Calculated properties

the rhombohedral Cu$_2$YMg$_4$(10$\bar{1}$1) surface (#166) (film thickness 4.1 Å) was studied in DFT-r2SCAN, where its computed band gap equals 0.00 eV.
Within DFT-r2SCAN, the monoclinic Al$_6$PAs$_5$(100) surface (#5) (film thickness 17.9 Å) is found to have a computed band gap of 1.35 eV.